First-principles data

DFT-PBE predicts that FeRhNiAl in Pmmm has a density of states within about 0.2 eV of the Fermi level of 0.882 states/eV per atom, a mean Fermi velocity of 2.620 10⁵ m/s, a spin polarisation near the Fermi level of -66.79 % and a largest spin moment on one atom of 2.834 μB.

MACE-MPA-0 (machine-learned potential) gives MoTiCN in No. 160 a lowest optical phonon at the zone centre (negative if imaginary) of 55.40 cm⁻¹.

PET-OMat-S (machine-learned potential) predicts that NiCoFe$_2$ in No. 25 has a formation energy of 0.02 eV/atom.

DFT-PBEsol gives InAg$_2$Ni in No. 156 a formation energy of 0.14 eV/atom.

DFT-PBEsol gives Ge4SSe3 in Pm (-1% uniaxial strain along [100]) a computed smallest direct gap of 0.843 eV.

DFT-PBEsol gives Al$_2$Hf$_4$CN in No. 164 (under biaxial strain of +1% in the (0001) plane) a lattice constant a of 3.236 Å, a lattice constant c of 14.11 Å, a density of 10.31 g/cm³, a mean distance to the nearest neighbour of 2.415 Å, a shortest distance from Al to its first shell of neighbours of 2.941 Å and a longest distance from Al to its first shell of neighbours of 3.236 Å.

PBE+D3(BJ) gives NbWSe$_2$Te$_2$ in No. 156 a density of 8.413 g/cm³, a mean distance to the nearest neighbour of 2.631 Å, a lattice constant a of 3.451 Å, a lattice constant c of 13.20 Å and a mean distance from the Nb site to its 6 nearest neighbours of 2.680 Å.

DFT-PBEsol gives YNi2B2C in I4/mmm a volume of 10.6 Å³/atom.

SevenNet-l3i5 (machine-learned potential) gives RbCs in No. 123 (under biaxial strain of -3.6% in the (001) plane) a volume of 103.6 Å³/atom.

PET-OMat-S (machine-learned potential) predicts that rock-salt cadmium(II) oxide has a highest zone-centre vibration of the computed cell of 410.2 cm⁻¹.

DFT (r2SCAN) predicts that GaAgLa$_2$ in No. 123 (under an applied pressure of 6 GPa) (remark: doubtful: the average over energy may be far from the value at the Fermi level itself, and can even change the other way) has a density of states within about 0.2 eV of the Fermi level of 0.790 states/eV per atom.

DFT-PBEsol gives lead tetrafluorostannate in No. 166 a density of 6.699 g/cm³, a mean distance to the nearest neighbour of 2.511 Å, a lattice constant a of 4.131 Å, a lattice constant c of 20.22 Å and a mean distance from the Pb site to its 8 nearest neighbours of 2.545 Å. As measured, PbSnF4 (tetragonal, P4/nmm) has a density of 6.57 g/cm³ (X-ray density).

DFT (r2SCAN) gives SnSi$_4$C$_5$ in No. 119 a bulk modulus of 206 GPa.

DFT-PBEsol gives Co$_3$Rh$_2$Ir in No. 8 (shear strain of +4.5% between the [010] and [001] directions) a density of states within about 0.2 eV of the Fermi level of 1.355 states/eV per atom, a spin polarisation near the Fermi level of 7.91 %, a largest spin moment on one atom of 1.607 μB, an energy relative to the unstrained cell of 9.816 meV/atom and a shear stress of 5.669 GPa.

DFT-PBE predicts that W$_2$S$_3$Se in No. 156 (remark: doubtful: it includes the strain energy of another functional's geometry) has a formation energy of -0.75 eV/atom.

r2SCAN+rVV10 gives Al$_4$Ga$_2$N$_3$Sb$_3$ in No. 156 a lattice constant a of 3.122 Å, a lattice constant c of 24.91 Å, a density of 5.171 g/cm³, a mean distance to the nearest neighbour of 2.207 Å, a shortest distance from N to its first shell of neighbours of 1.872 Å and a longest distance from N to its first shell of neighbours of 2.082 Å.

PET-OMAD-S (machine-learned potential) predicts that PbSnAs2 in R3m (remark: doubtful: it includes the strain energy of another functional's geometry) has a formation energy of 0.06 eV/atom.

DFT-PBEsol predicts that Sr2SnRuO6 in P4/mmm has a magnetic moment of 0.04 μB/atom.

PBE+D3 gives wurtzite aluminium nitride in No. 186 (under biaxial strain of +1.6% in the (11-20) plane) a lowest optical phonon at the zone centre (negative if imaginary) of 231.8 cm⁻¹.

DFT-PBEsol predicts that nickel disilicide in No. 225 (remark: without LO-TO splitting) has a highest zone-center phonon of 330 cm-1.

r2SCAN+rVV10 predicts that AlRu$_2$Mo in No. 225 has a density of states within about 0.2 eV of the Fermi level of 0.893 states/eV per atom, a mean Fermi velocity of 2.567 10⁵ m/s, a shear modulus (Hill average) of 101.3 GPa, a Young's modulus (Hill average) of 270.0 GPa, an elastic constant C11 of 366.6 GPa and an elastic constant C12 of 218.3 GPa.

vdW-DF-cx gives HgPSe3 in C2/m (remark: doubtful: the gap is so narrow that the bands may be inverted) a hole mass (harmonic mean over directions) of 0.603 m_e.

MACE-MPA-0 (machine-learned potential) gives NbHf$_2$N$_3$ in No. 139 (under uniaxial strain of -2.4% in the [001] direction) a volume of 11.4 Å³/atom.

WC gives GaCdLa$_2$ in No. 38 a density of states within about 0.2 eV of the Fermi level of 1.045 states/eV per atom and a mean Fermi velocity of 2.445 10⁵ m/s.

PET-OMAD-S (machine-learned potential) predicts that TiHfN$_2$ in No. 123 (under an applied pressure of 2.5 GPa) has a volume of 10.4 Å³/atom.

PBE+U predicts that Ta$_3$Co$_2$RbO$_{10}$ in No. 123 has a largest spin moment on one atom of 2.740 μB.

PET-MAD-S 1.6 (machine-learned potential) predicts that NbTa$_3$C$_4$ in No. 139 (under uniaxial strain of -1.5% in the [100] direction) has a volume of 11.0 Å³/atom.

DFT-PBEsol predicts that GaInSbAs in No. 24 has a density of 5.608 g/cm³, a mean distance to the nearest neighbour of 2.567 Å, a lattice constant a of 6.078 Å, a lattice constant b of 6.086 Å, a lattice constant c of 12.21 Å and a mean distance from the Sb site to its 4 nearest neighbours of 2.723 Å.

revTPSS predicts that Hf$_2$SrCaO$_6$ in No. 123 has a computed band gap of 3.82 eV.

HSE06@PBE predicts that KCNTe in No. 57 has a computed band gap of 3.73 eV.

DFT-PBEsol gives Ni$_3$PdGe$_2$Si$_2$ in No. 6 (under biaxial strain of +0.8% in the (100) plane) a computed band gap of 0.00 eV.

DFT-PBEsol predicts that hcp Y in P63/mmc (-1.5% uniaxial strain along [11-20]) has a density of states within about 0.2 eV of the Fermi level of 1.963 states/eV per atom, a mean Fermi velocity of 2.546 10⁵ m/s, an energy relative to the unstrained cell of 1.587 meV/atom and a uniaxial stress, positive in tension of -0.997 GPa.